Task: estimate the r²SCAN+rVV10 result for a sheet of In2SeS in R3m (1 layer) (remark: doubtful: it includes the strain energy of another functional's geometry).
Answer: formation energy -0.64 eV/atom

Q: What does PBE give for AlIn3N4 in Pm-3m?
A: The density is 7.343 g/cm³, the mean distance to the nearest neighbour is 2.295 Å, the lattice constant a is 4.589 Å, the mean distance from Al to its 6 nearest neighbours is 2.295 Å and the mean distance from In to its 6 nearest neighbours is 2.295 Å.

Q: What does HSE06@PBE give for a nanosheet of BiSbS3 in C2/m, #12 (thickness of 2 layers)?
A: The calculated smallest direct gap is 1.441 eV.

Task: estimate the PBEsol result for Ti3Hf3O in Cm, #8.
Answer: density of states within about 0.4 eV of the Fermi level 0.859 states/eV per atom

Q: What does r2SCAN give for PbAu4Ge in I-4m2, #119?
A: The volume is 20.6 Å³/atom.

Task: estimate the PBE+D3(BJ) result for P substituting for S in Ga4Te3S in P3m1 (1 in 4) (remark: doubtful: the moment doesn't fit the electron count, so bands are partly filled on this k-mesh).
Answer: net spin moment of the cell 0.557 μB and largest spin moment on one atom 0.054 μB

Q: What does PBE give for a neutral Si vacancy (next to 4 Co) in Co2NiSi6 in I4/mmm (45-atom cell)?
A: The density of states within about 0.4 eV of the Fermi level is 0.281 states/eV per atom.

Q: What does SevenNet-l3i5+D3(BJ) (machine-learned potential) give for Sn3Ti2S5Se5 in P3m1, #156?
A: The formation energy is -0.74 eV/atom.